With r2SCAN, we obtain for Hf3B4 (Immm) a ratio of the second-largest to the largest principal plasma energy of 0.67, a planar-surface αs of 50 %, a visible light transmittance of a film 10 nm thick of 34 %, a −Re(ε)/Im(ε) at a wavelength of 633 nm of 0.00, a reflectance R at λ = 633 nm of 43 % and a variation of reflectance R with polarisation at 633 nm of 8 points.